amorphous Si3N4 with surface densities of 4.3 NH2 and 4.3 NH per nm², reaction N-H* + HfCp(NMe2)3 → N-Hf(C5H5)(NMe2)2* + HNMe2 (HfCp(NMe2)3 = (cyclopentadienyl)tris(dimethylamido)hafnium), lateral cell area: 1.16 nm²
functional: ωB97M-V//r²SCAN+rVV10
remark: r2SCAN+rVV10 missed its lab check on barriers; a lower, reacted state exists; its edge-sharing tetrahedra may be unusually reactive; one patch of a glass that a learned potential made; the slab has a lower form
ΔE‡ (from the adsorbed state): 0.67 eV

bare TiN(100), reaction C6H5S* + H2 → PhSH + H* at a full inhibitor layer of benzenethiol (bound by PhSH → C6H5S* + ½ H2; 2.8 per nm²), 1.78 nm² cell
functional: r²SCAN+rVV10
remark: this method missed its lab check on layers' densities and losses
ΔE‡ (from the adsorbed state): 1.01 eV
ΔE_TS (vs. separated reactants): 0.82 eV
energy change of reaction from isolated reactants to adsorbed products: 0.70 eV